Calculated properties

tin-doped Hf0.5Zr0.5O2 in the polar Pca2_1 phase, Sn on 6.25% of cation sites, (001) growth plane, +2% biaxial strain, disorder represented by a single quasi-random Hf15Zr15Sn2O64 supercell | r²SCAN+rVV10 | average length of bonds to Zr 2.154 Å
tetragonal ZrO2 (P42/nmc) with anion-sublattice substitution of 3.12% N and 3.12% F, Zr32O60N2F2 supercell, zero stress | r²SCAN+rVV10 | average length of bonds to Zr 2.154 Å